Simulation summary

With r2SCAN meta-GGA, we obtain for Cr1 F1 Sb2 in #139 a ħω_p (intraband, unscreened) of 3.50 eV, a smallest principal value of unscreened ħω_p of 2.78 eV, a lowest plasmon excitation energy of 15.18 eV, a plasmonic figure of merit −ε′/ε″ at 633 nm of 0.08, a solar-weighted absorptance of an optically thick sample of 40 % and a T_vis of a 10 nm film of 21 %.

Calculations on In1 La2 O1 Sc1 in #123 with r2SCAN meta-GGA yield a ħω_p (intraband, unscreened) of 2.69 eV, a lowest plasmon excitation energy of 12.30 eV, a plasmonic figure of merit −ε′/ε″ at 633 nm of 0.05, a solar-weighted absorptance of an optically thick sample of 44 %, a T_vis of a 10 nm film of 28 % and a width of the energy range where the principal components of Re ε differ in sign of 0.00 eV.

Calculations on Au1 C2 Si1 Ti4 in #187 with r2SCAN meta-GGA yield a ħω_p (intraband, unscreened) of 2.94 eV, a smallest principal value of unscreened ħω_p of 2.48 eV, a lowest plasmon excitation energy of 15.47 eV, a solar-weighted absorptance of an optically thick sample of 44 %, a T_vis of a 10 nm film of 24 % and a width of the energy range where the principal components of Re ε differ in sign of 0.00 eV.

Calculations on Hf1 Ru1 Ti1 in #74 with r2SCAN meta-GGA yield a ħω_p (intraband, unscreened) of 3.05 eV, a smallest principal value of unscreened ħω_p of 2.73 eV, a lowest plasmon excitation energy of 16.08 eV, a solar-weighted absorptance of an optically thick sample of 39 %, a T_vis of a 10 nm film of 17 % and a width of the energy range where the principal components of Re ε differ in sign of 0.00 eV.

Calculations on Bi2 Co1 Hf6 in #189 with r2SCAN meta-GGA yield a ħω_p (intraband, unscreened) of 3.27 eV, a smallest principal value of unscreened ħω_p of 1.69 eV, a lowest plasmon excitation energy of 18.02 eV, a solar-weighted absorptance of an optically thick sample of 46 %, a T_vis of a 10 nm film of 25 % and a width of the energy range where the principal components of Re ε differ in sign of 0.00 eV.

Calculations on Ru2GeAs in Pmc21 with r2SCAN meta-GGA yield a ħω_p (intraband, unscreened) of 2.61 eV, a smallest principal value of unscreened ħω_p of 1.90 eV, a lowest plasmon excitation energy of 21.71 eV, a solar-weighted absorptance of an optically thick sample of 52 %, a T_vis of a 10 nm film of 23 % and a width of the energy range where the principal components of Re ε differ in sign of 0.05 eV.

With r2SCAN meta-GGA, we obtain for Cr1 P1 Pd4 Pt1 in #123 a ħω_p (intraband, unscreened) of 4.13 eV, a smallest principal value of unscreened ħω_p of 3.87 eV, a plasmonic figure of merit −ε′/ε″ at 633 nm of 0.02, a solar-weighted absorptance of an optically thick sample of 40 %, a T_vis of a 10 nm film of 18 % and a width of the energy range where the principal components of Re ε differ in sign of 0.00 eV.

Calculations on Y3Rh2Ir7 in R-3m with r2SCAN meta-GGA yield a ħω_p (intraband, unscreened) of 3.37 eV, a plasmonic figure of merit −ε′/ε″ at 633 nm of 0.27, a solar-weighted absorptance of an optically thick sample of 34 %, a T_vis of a 10 nm film of 15 %, a width of the energy range where the principal components of Re ε differ in sign of 0.00 eV and an average interband ε₂ between 800 and 2500 nm of 59.